When an individual platinum atom adsorbed on the (111) surface of iridium under an equibiaxial compressive strain of 3% is calculated with RPBE (remark: the same calculation in r2SCAN+rVV10 missed its lab check on metal adatoms), the adatom adsorption energy, E_ads = E(slab+atom) − E(slab) − E(atom) is -4.142 eV.

When a Ge dangling bond (backed by two Si and one Ge) (charge -1; 0.7 Å into the Si0.5Ge0.5 from the interface; nearest its centre are Ge at 0.0 Å, Si at 2.5 Å and Si at 2.5 Å) in a stack of SiO₂/relaxed Si₀.₅Ge₀.₅(001) is calculated with PBEsol on HSE06 geometries (remark: atoms' shifts narrowly missed their lab check; one small model of the interface; the alloy is an ordered stand-in), the defect-induced Ge 2p core-level binding-energy shift without final-state effects, for an individual atom 0.0 Å from the defect centre is -1.15 eV, the initial-state contribution to the defect-induced Si 2p binding-energy shift ΔEB of an individual atom 2.5 Å from the defect center (algebraically lower of 2 distinct shifts at that distance) is -0.69 eV, the defect-induced initial-state Si 2p binding-energy shift for one atom 2.5 Å from the defect center (higher-valued of 2 site types at that distance) is -0.53 eV, the defect-induced Ge 2p core-level binding-energy shift without final-state effects, for an individual atom 2.5 Å from the defect centre is -0.53 eV, the defect-induced O 1s core-level binding-energy shift without final-state effects, for an individual atom 3.1 Å from the defect centre is -0.38 eV and the initial-state contribution to the defect-induced O 1s binding-energy shift ΔEB of an individual atom 3.4 Å from the defect center (algebraically lower of 2 distinct shifts at that distance) is -0.59 eV.

We ran r2SCAN with HSE06 band edges on Li on the In site in cubic Al₃As₄In in P4̄3m (alloy with ordered site occupancies, growth conditions best suited to forming the defect, μ_Li − μ_Li(elemental) = -1.14 eV, μ_In − μ_In(elemental) = -0.76 eV) (remark: not checked against measurements) and found that its charge-state -2 formation energy (EF at the VB maximum) is 3.22 eV and its defect formation energy with EF halfway between the VBM and CBM is 1.07 eV.

We ran BEEF-vdW on rev-vdW-DF2 geometries on an ordered monolayer of the amine C6H7N (R-NH2 → RNH2*, R = phenyl) on pristine Ru(101̄0) (surface density 3.49 molecules per nm², 2 in each cell) (remark: not checked against measurements) and found that its work function of the bare surface is 4.96 eV.